orthorhombic Mg8RuAu2 in Immm
functional: r2SCAN
plasma frequency: 4.38 eV
rms Fermi velocity: 6.55 ×10⁵ m/s
resistivity times mean free path: 17.6 ×10⁻¹⁶ Ω m²
lowest plasma frequency: 2.78 eV
highest plasma frequency: 5.33 eV
resistivity times mean free path along best axis: 11.9 ×10⁻¹⁶ Ω m²

monoclinic Mg2Ag3Ga8 in C2/m
functional: r2SCAN
plasma frequency: 5.21 eV
rms Fermi velocity: 7.88 ×10⁵ m/s
resistivity times mean free path: 15.6 ×10⁻¹⁶ Ω m²
lowest plasma frequency: 4.37 eV
highest plasma frequency: 6.15 eV
resistivity times mean free path along best axis: 11.9 ×10⁻¹⁶ Ω m²

CuGa2 in I4/mcm
functional: r2SCAN
plasma frequency: 9.39 eV
rms Fermi velocity: 12.9 ×10⁵ m/s
resistivity times mean free path: 7.51 ×10⁻¹⁶ Ω m²
lowest plasma frequency: 9.32 eV
highest plasma frequency: 9.52 eV
resistivity times mean free path along best axis: 7.04 ×10⁻¹⁶ Ω m²

orthorhombic CoAl2 in Fddd
functional: r2SCAN
plasma frequency: 3.90 eV
rms Fermi velocity: 3.99 ×10⁵ m/s
resistivity times mean free path: 14.0 ×10⁻¹⁶ Ω m²
lowest plasma frequency: 3.38 eV
highest plasma frequency: 4.52 eV
resistivity times mean free path along best axis: 11.9 ×10⁻¹⁶ Ω m²

CsAg2P2Se6 in P-1
functional: r2SCAN+rVV10
plasma frequency: 1.50 eV
rms Fermi velocity: 2.09 ×10⁵ m/s
resistivity times mean free path: 49.1 ×10⁻¹⁶ Ω m²
lowest plasma frequency: 0.65 eV
highest plasma frequency: 2.14 eV
resistivity times mean free path along best axis: 26.3 ×10⁻¹⁶ Ω m²

tetragonal SrGa6 in P4/mmm
functional: r2SCAN
plasma frequency: 5.20 eV
rms Fermi velocity: 8.70 ×10⁵ m/s
resistivity times mean free path: 16.6 ×10⁻¹⁶ Ω m²
lowest plasma frequency: 2.99 eV
highest plasma frequency: 6.00 eV
resistivity times mean free path along best axis: 12.9 ×10⁻¹⁶ Ω m²

tetragonal La2Pt3AuSb4 in P-4m2
functional: r2SCAN
plasma frequency: 3.72 eV
rms Fermi velocity: 6.65 ×10⁵ m/s
resistivity times mean free path: 24.7 ×10⁻¹⁶ Ω m²
lowest plasma frequency: 2.72 eV
highest plasma frequency: 4.13 eV
resistivity times mean free path along best axis: 19.8 ×10⁻¹⁶ Ω m²

orthorhombic Au2Zn3 in Fdd2
functional: r2SCAN
plasma frequency: 6.17 eV
rms Fermi velocity: 9.98 ×10⁵ m/s
resistivity times mean free path: 14.0 ×10⁻¹⁶ Ω m²
lowest plasma frequency: 5.89 eV
highest plasma frequency: 6.58 eV
resistivity times mean free path along best axis: 12.4 ×10⁻¹⁶ Ω m²

tetragonal SrPt4Si4 in I422
functional: r2SCAN
plasma frequency: 2.50 eV
rms Fermi velocity: 5.63 ×10⁵ m/s
resistivity times mean free path: 46.4 ×10⁻¹⁶ Ω m²
lowest plasma frequency: 2.35 eV
highest plasma frequency: 2.57 eV
resistivity times mean free path along best axis: 44.5 ×10⁻¹⁶ Ω m²

A15 Nb3Si in Pm-3n
functional: r2SCAN
plasma frequency: 3.94 eV
rms Fermi velocity: 2.84 ×10⁵ m/s
resistivity times mean free path: 9.52 ×10⁻¹⁶ Ω m²

tetragonal ordered ZnGa0.5Al0.5 in P4/mmm
functional: r2SCAN
plasma frequency: 11.75 eV
rms Fermi velocity: 16.7 ×10⁵ m/s
resistivity times mean free path: 6.14 ×10⁻¹⁶ Ω m²
lowest plasma frequency: 11.29 eV
highest plasma frequency: 11.98 eV
resistivity times mean free path along best axis: 5.93 ×10⁻¹⁶ Ω m²

hexagonal CaAlGe in P-6m2
functional: r2SCAN
plasma frequency: 4.42 eV
rms Fermi velocity: 7.17 ×10⁵ m/s
resistivity times mean free path: 18.6 ×10⁻¹⁶ Ω m²
lowest plasma frequency: 3.69 eV
highest plasma frequency: 4.74 eV
resistivity times mean free path along best axis: 16.4 ×10⁻¹⁶ Ω m²

orthorhombic Zr6AgZn5 in Immm
functional: r2SCAN
plasma frequency: 2.62 eV
rms Fermi velocity: 2.95 ×10⁵ m/s
resistivity times mean free path: 22.3 ×10⁻¹⁶ Ω m²
lowest plasma frequency: 2.32 eV
highest plasma frequency: 2.78 eV
resistivity times mean free path along best axis: 19.9 ×10⁻¹⁶ Ω m²

monoclinic Au4AlSn in C2/m
functional: r2SCAN
plasma frequency: 6.54 eV
rms Fermi velocity: 10.6 ×10⁵ m/s
resistivity times mean free path: 12.8 ×10⁻¹⁶ Ω m²
lowest plasma frequency: 5.90 eV
highest plasma frequency: 7.09 eV
resistivity times mean free path along best axis: 11.1 ×10⁻¹⁶ Ω m²

tetragonal Co4InSn6 in I-42m
functional: r2SCAN
plasma frequency: 3.13 eV
rms Fermi velocity: 3.93 ×10⁵ m/s
resistivity times mean free path: 21.2 ×10⁻¹⁶ Ω m²
lowest plasma frequency: 3.07 eV
highest plasma frequency: 3.15 eV
resistivity times mean free path along best axis: 20.8 ×10⁻¹⁶ Ω m²

YPd4ZnAl2 in R-3m
functional: r2SCAN
plasma frequency: 5.43 eV
rms Fermi velocity: 6.89 ×10⁵ m/s
resistivity times mean free path: 12.4 ×10⁻¹⁶ Ω m²
lowest plasma frequency: 4.38 eV
highest plasma frequency: 5.88 eV
resistivity times mean free path along best axis: 10.4 ×10⁻¹⁶ Ω m²

Ba2Mg4InGe3 in P-4m2
functional: r2SCAN
plasma frequency: 3.67 eV
rms Fermi velocity: 6.56 ×10⁵ m/s
resistivity times mean free path: 30.3 ×10⁻¹⁶ Ω m²
lowest plasma frequency: 0.85 eV
highest plasma frequency: 4.45 eV
resistivity times mean free path along best axis: 21.3 ×10⁻¹⁶ Ω m²

cubic BaCu3P3 in Pm-3n
functional: r2SCAN
plasma frequency: 3.99 eV
rms Fermi velocity: 5.14 ×10⁵ m/s
resistivity times mean free path: 16.9 ×10⁻¹⁶ Ω m²

monoclinic Ti3Zn2Al4 in C2/m
functional: r2SCAN
plasma frequency: 3.52 eV
rms Fermi velocity: 4.38 ×10⁵ m/s
resistivity times mean free path: 18.3 ×10⁻¹⁶ Ω m²
lowest plasma frequency: 2.01 eV
highest plasma frequency: 5.34 eV
resistivity times mean free path along best axis: 8.56 ×10⁻¹⁶ Ω m²

tetragonal Ba2Pt3InSn4 in P-4m2
functional: r2SCAN
plasma frequency: 4.45 eV
rms Fermi velocity: 6.98 ×10⁵ m/s
resistivity times mean free path: 17.7 ×10⁻¹⁶ Ω m²
lowest plasma frequency: 3.22 eV
highest plasma frequency: 4.95 eV
resistivity times mean free path along best axis: 14.4 ×10⁻¹⁶ Ω m²

orthorhombic CaNiPuS3 in Cmcm
functional: r2SCAN
plasma frequency: 0.84 eV
rms Fermi velocity: 0.90 ×10⁵ m/s
resistivity times mean free path: 71.4 ×10⁻¹⁶ Ω m²
lowest plasma frequency: 0.35 eV
highest plasma frequency: 1.14 eV
resistivity times mean free path along best axis: 37.6 ×10⁻¹⁶ Ω m²

rhombohedral Sr2Mg3Ga in R-3m
functional: r2SCAN
plasma frequency: 4.36 eV
rms Fermi velocity: 5.67 ×10⁵ m/s
resistivity times mean free path: 15.5 ×10⁻¹⁶ Ω m²
lowest plasma frequency: 4.07 eV
highest plasma frequency: 4.88 eV
resistivity times mean free path along best axis: 13.4 ×10⁻¹⁶ Ω m²

rhombohedral ScHf4Se8 in R-3m
functional: r2SCAN
plasma frequency: 3.64 eV
rms Fermi velocity: 6.09 ×10⁵ m/s
resistivity times mean free path: 23.6 ×10⁻¹⁶ Ω m²
lowest plasma frequency: 2.57 eV
highest plasma frequency: 4.08 eV
resistivity times mean free path along best axis: 18.7 ×10⁻¹⁶ Ω m²

tetragonal LaMg6In2 in P4/mmm
functional: r2SCAN
plasma frequency: 4.54 eV
rms Fermi velocity: 7.43 ×10⁵ m/s
resistivity times mean free path: 19.0 ×10⁻¹⁶ Ω m²
lowest plasma frequency: 4.54 eV
highest plasma frequency: 4.55 eV
resistivity times mean free path along best axis: 18.8 ×10⁻¹⁶ Ω m²